When solid Fe(C5H4SiMe3)2 (C5H4SiMe3 has SMILES C[Si](C)(C)c1cc[cH-]c1) (molecular crystal, sp. gr. P21/c, Z(primitive) = 2) is calculated with PBE0-D4//rev-vdW-DF2 (remark: the same calculation in rev-vdW-DF2 missed its lab check on differences between like compounds), the sublimation enthalpy at 298 K is 96.1 kJ/mol.

We ran rev-vdW-DF2 on solid Fe(tmeda)(hfac)2 (molecular crystal, sp. gr. C2/c, Z(primitive) = 2) (remark: this method missed its lab check on differences between like compounds; this functional's sublimation energies depend on the pseudopotentials) and found that its sublimation enthalpy at 298 K is 120.0 kJ/mol.